DFT results

crystal & system & theory & remark & work function [eV] \\
\hline
nickel hafnium arsenide NiHfAs$_{2}$ & (100)-oriented film, with a thickness of about 10 Å, orientation given in the ordered crystal's own axes & PBEsol & - & 4.47 \\
ordered GeS$_{1.5}$Te$_{0.5}$ & freestanding sheet & PBEsol & doubtful & 5.23 \\